When a Ga atom (bonded to 5 O at 1.82 to 2.02 Å) in amorphous InGaZnO4 (cooled at 270 K/ps) (defect-free, quenched sample 7) is calculated with DFT (r2SCAN) (remark: such values missed their lab check; a learned potential made the glass), the ⁷¹Ga quadrupolar coupling constant C_Q is -11.0 MHz and the η_Q is 0.28.